Simulation summary

phosphorus substituted for iridium at the coincidence interface of IrAl(110) and oxygen-terminated alpha-quartz SiO2(0001), one solute per 1.27 nm² of interface, lattice-matched at 10:6 surface cells with a 0° twist, mismatch strain of 1.4% and -0.6% taken up by SiO2 / r2SCAN (remark: not checked against measurements; an idealized interface, with no sites tried inside the SiO2; the partner has distorted; the host has moments that may be an artifact; the fracture surfaces are metastable; a lower, rearranged form isn't counted; the conductor would break within itself first; the bare oxygen-rich face may have a lower form) / energy to move a solute from a substitutional site in bulk IrAl to the IrAl fracture surface (negative if bound) -5.30 eV